| formula | space group | system | method | remark | result |
|---|---|---|---|---|---|
| MgNiP | P4/nmm | - | LDA | - | enthalpy of formation -0.57 eV per atom |
| CaRhO6Br | P312 | - | PBEsol | - | B0 106 GPa |
| Rb2HOCl | P21/m | - | optPBE-vdW | - | enthalpy of formation -1.73 eV per atom |
| TiTa2Si2 | P4/mbm | - | r2SCAN+rVV10 | - | V/N 15.3 A^3/atom |
| NiSnF6 | R-3 | uniaxial strain ∥ [0001]: -1% | r2SCAN | - | max. atomic spin moment ms 1.773 μB; strain energy 0.250 meV/atom; σ (uniaxial, tension positive) -0.619 GPa |
| Hg4SnGe3S4 | P3m1 | - | PBEsol | - | V/N 22.9 A^3/atom |
| Sc2Co | I4/mcm | on the lattice of Nb2Co | PBEsol | without LO-TO splitting | maximum zone-center phonon frequency (no LO-TO splitting) 292 cm-1 |
| Pd4Ag3 | I4/mmm | same cell size and shape as Au4Ag3 | HISS | - | computed bandgap energy 0.00 eV |